Calculated properties

We ran r2SCAN+rVV10 on a P4mm BaTiO$_{3}$(001) slab between two RuO$_{2}$-terminated SrRuO$_{3}$(001) electrodes held at the same potential (17 cation planes thick, ending in BaO, cubic perovskite SrRuO3 strained to fit the film, abrupt single-domain model, with La in place of all the outermost cations at its top interface, polarized away from the top interface, reached by spontaneous reversal from the opposite polarity, planes counted from the interface that the polarization points away from) (remark: not checked against measurements) and found that its mean cation Bader charge q$_{Bader}$ in cation plane 7 is 1.56 e, its mean cation Bader charge q$_{Bader}$ in cation plane 8 is 2.29 e, its mean cation Bader charge q$_{Bader}$ in cation plane 9 is 1.56 e, its mean cation Bader charge q$_{Bader}$ in cation plane 10 is 2.29 e, its mean cation Bader charge q$_{Bader}$ in cation plane 11 is 1.56 e and its mean cation Bader charge q$_{Bader}$ in cation plane 12 is 2.29 e.